First-principles data

the reaction AlCl2I* → AlCl2* + I* on Al/Sc-terminated Al3Sc(111) by rev-vdW-DF2 → stretched Al-I bond length in the TS geometry (bond breaking) 3.48 Å, ν$_{imag}$ of the transition state (magnitude, slab frozen) 61 cm^-1, net charge on the adsorbate at the saddle point (Bader partitioning) -1.21 e, ZPE correction to E$_{a}$,fwd -0.01 eV
reaction AlCpI* → Al(Cp)* + I* on Al/Ir-terminated IrAl(110) by rev-vdW-DF2 (remark: the saddle has no imaginary mode on a rigid slab; close to its periodic image, so may depend on the cell's size) → stretched Al-I bond length in the TS geometry (bond breaking) 3.56 Å, net charge on the adsorbate at the saddle point (Bader partitioning) 0.41 e, ZPE correction to E$_{a}$,fwd -0.01 eV
Al(CH$_{3}$CH(CH$_{2}$)CH$_{3}$)2I* decomposition to Al(CH$_{3}$CH(CH$_{2}$)CH$_{3}$)2* + I* on the Al termination of Al$_{3}$Ta(110) by rev-vdW-DF2 (remark: a lower path, on which other bonds change too, may exist) → stretched Al-I bond length in the TS geometry (bond breaking) 4.53 Å, ν$_{imag}$ of the transition state (magnitude, slab frozen) 40 cm^-1, net charge on the adsorbate at the saddle point (Bader partitioning) -0.65 e, ZPE correction to E$_{a}$,fwd -0.03 eV
loss of one I atom from adsorbed AlH$_{2}$I to the Al/Co-terminated CoAl(110) surface, leaving AlH$_{2}$* and I* by rev-vdW-DF2 (remark: the saddle is mainly another motion than the bond's breaking) → stretched Al-I bond length in the TS geometry (bond breaking) 2.54 Å, ν$_{imag}$ of the transition state (magnitude, slab frozen) 36 cm^-1, net charge on the adsorbate at the saddle point (Bader partitioning) 0.13 e, ZPE correction to E$_{a}$,fwd 0.02 eV
decomposition of surface-bound AlH$_{3}$I to surface-bound AlH$_{3}$ and iodine adatom on Cu(111) by rev-vdW-DF2 → stretched Al-I bond length in the TS geometry (bond breaking) 3.29 Å, ν$_{imag}$ of the transition state (magnitude, slab frozen) 98 cm^-1, net charge on the adsorbate at the saddle point (Bader partitioning) -0.03 e, ZPE correction to E$_{a}$,fwd 0.01 eV
scission of AlHI$_{2}$* into AlHI* and I* on γ-TiAl(110) terminated by Al by rev-vdW-DF2 → stretched Al-I bond length in the TS geometry (bond breaking) 3.46 Å, ν$_{imag}$ of the transition state (magnitude, slab frozen) 31 cm^-1, net charge on the adsorbate at the saddle point (Bader partitioning) -1.42 e, ZPE correction to E$_{a}$,fwd -0.01 eV
surface reaction Al(CH$_{3}$CH(CH$_{3}$)O)I2(ads) → Al(CH$_{3}$CH(CH$_{3}$)O)I(ads) + I(ads) on aluminum-terminated Al$_{3}$Ti(110) by rev-vdW-DF2 → stretched Al-I bond length in the TS geometry (bond breaking) 3.27 Å, ν$_{imag}$ of the transition state (magnitude, slab frozen) 24 cm^-1, net charge on the adsorbate at the saddle point (Bader partitioning) -1.27 e, ZPE correction to E$_{a}$,fwd -0.01 eV